Formula  System  Theory  Remark  Force pulling the departing fragment back (at 176.8 fs) [eV/Å]  Force pulling the departing fragment back (at 233.8 fs) [eV/Å]  Force pulling the departing fragment back (at 285.92 fs) [eV/Å]  Force pulling the departing fragment back (at 342.76 fs) [eV/Å]
OH-terminated a-InGaZnO₄, reconstructed, then dosed with HCl at 0.9 nm⁻²  recoil ejection of InCl from the surface, one trajectory at 0 K in a 1.16 nm² cell, InCl recoiling as a unit along the outward normal with 10.08 eV, with 5 In-O bonds to the surface and In 1.94 Å under the highest atom, departing fragment: kicked atoms with clinging ligands, less any broken away  r2SCAN molecular dynamics  may be off, as the trajectory didn't conserve energy well; a learned potential made the glass  1.21  0.22  0.65  0.80